Calculated properties

magnesium (space group P6_3/mmc, no. 194), (0001) I1 intrinsic stacking fault | LDA on r2SCAN geometries (remark: not checked against measurements) | planar fault energy: 18.7 mJ/m²
first intermediate in the aqueous cleavage of the Si-N bond of SiF2-NH in the ring SiF2NH(SiH2NH)2 (a cluster model of silicon nitride) by HF with H3O⁺, 3 further explicit waters, etchant at 1 mol/L, its parts already together, associative path; at this point: adduct | B3LYP-D4/C-PCM | r(Si–N_leaving): 1.756 Å
Ru adatom (single) on Ru(0001), top layer Ru_3Cr in composition | r2SCAN+rVV10 (remark: this method missed its lab check on metal adatoms; functionals disagree on its spin; the added element's arrangement is assumed) | energy of adsorption from the free atom (negative for stable adsorption): -5.245 eV
Sc–Se pair (neutral atoms, isolated), ΔE = E_pair − ΣE_atom, lowest electronic state identified | scalar-relativistic ωB97M-V (remark: not checked against measurements) | interaction energy at a separation of 2 Å: -2.913 eV
silicon, tellurium–fluorine defect pair (Te_Si–F_i), defect charge +1, point group C3v | r2SCAN | length of the F–Si bond at the defect center in a supercell of 64 lattice sites with single-k-point sampling: 1.704 Å | net μ_spin: 0 μ_B
single Nb-for-Si substitution 2.5 Å under the mixed Ni–Si termination of NiSi(111), indexed with b < a < c | rev-vdW-DF2 (remark: this method missed its lab check on pure metals; a whole plane shifted sideways, so it may depend on the slab's size) | E_sub (Nb replacing Si, solid Nb and Si as references): 1.29 eV | seg. energy (ref. like site at depth 4.9 Å, negative favors this site): -0.38 eV
NbSi2 (space group P6222), free-standing 0.44 nm thick (0001) film, 2 atomic layers | RPBE on rescaled r2SCAN geometries (remark: this method missed its lab check on elements' work functions) | WF: 4.24 eV
bixbyite indium oxide, substitutional potassium on the indium site, In(S6) site, q = -2, without phonon-carrier scattering, n_def = 1e20 cm⁻³ | r2SCAN + T-matrix and Boltzmann transport (remark: this method missed its lab check on dopants that give free carriers; the defect's scattering is probably a little low; rough, as an atom is too loosely held to be harmonic) | mean defect-induced phonon scattering rate at 0.5 THz: 0.040 ns⁻¹ | mean defect-induced phonon scattering rate at 1 THz: 0.54 ns⁻¹ | mean defect-induced phonon scattering rate at 1.5 THz: 2.8 ns⁻¹ | mean defect-induced phonon scattering rate at 2 THz: 48 ns⁻¹ | mean defect-induced phonon scattering rate at 3 THz: 44 ns⁻¹ | mean defect-induced phonon scattering rate at 4 THz: 36 ns⁻¹
the gas-phase dissociative ionization e⁻ + Ta(OH)4 → Ta(OH)3 + OH⁺ + 2 e⁻ | ωB97M-V//ωB97X-D3(BJ) (remark: not checked against measurements) | thermochemical reaction threshold ΔE(0 K): 17.34 eV
gas-phase dissociation ZnCl2(OMe2) → ZnCl(OMe2) + Cl | B2GP-PLYP-D3(BJ)//ωB97X-D3(BJ) (remark: not checked against measurements) | dissociation energy at 0 K: 4.59 eV
a-InGaZnO (In:Ga:Zn = 4:1:1), In atom (neighbours O at 2.05, 2.15, 2.17 and 2.30 Å; H at 1.86 Å; nearest metal Zn at 3.42 Å; 1.86 Å from the defect) at an O vacancy holding one H (charge +1; as H on metal; the missing O was bonded to 2 In and 1 Ga; nearest metals In at 2.0 Å, In at 2.2 Å, Ga at 2.9 Å, In at 3.3 Å and In at 3.9 Å) | LAK ΔSCF on r2SCAN geometries (remark: not checked against measurements; a learned potential made the glass; includes a lasting rearrangement of the glass; without the cell's charged background, about 0.2 eV higher per unit of positive charge) | In 3d XPS binding energy shift vs. the mean over In atoms in the defect-free film: -0.07 eV
the gas-phase dissociation HNEt2⁺ → CH3CHNHCH2CH3⁺ + H, parent molecule: diethylamine | ωB97M-V//ωB97X-D3(BJ) (remark: not checked against measurements) | energy change on dissociation at 0 K: 1.07 eV
gas-phase dissociative ionization e⁻ + Ru(acac)(cod) → Ru(cod) + acac⁺ (rearranged) + 2 e⁻, acac: acetylacetonato, cod: 1,5-cyclooctadiene | B2GP-PLYP-D3(BJ)//ωB97X-D3(BJ) (remark: not checked against measurements) | thermochemical reaction threshold ΔE(0 K): 12.50 eV
monoclinic hafnium oxide, magnesium–vacancy defect pair (Mg_Hf–Vac_O), charge 0, on the O site with 3 Hf at 2.04 to 2.14 Å, atom: Mg with 6 O at 2.05 to 2.28 Å, part of the defect | r2SCAN | Mg Bader charge q (ground state): 1.70 e
CO2 on Si-terminated tetragonal MoSi2(112) in the presence of preadsorbed oxygen (12.1 × 10¹⁴ atoms/cm²), surface cell area 1.24 nm² | RPBE//rev-vdW-DF2 (remark: the same calculation in rev-vdW-DF2 missed its lab check on clean surfaces; the surface itself rearranges; the layer has a lower arrangement that the search missed; may include a further rebuilding of the surface) | E_ad (negative = bound): 0.09 eV
silver substituted for aluminum at the (101)[010] symmetrical tilt grain boundary in theta-CuAl2, solute coverage of one atom per 0.92 nm² | r2SCAN (remark: not checked against measurements; a lower structure of the clean boundary exists) | Rice-Wang ΔW_sep per solute, most favorable free-surface site on either side of the fracture (< 0 embrittling): 0.13 eV | work of separation with solute minus that without, per area (solute at the most stable site of either fracture surface): 0.02 J/m2 | FS segregation energy of the solute from a substitutional site in bulk CuAl2, minimum-energy site on either fracture surface (negative = bound): -0.13 eV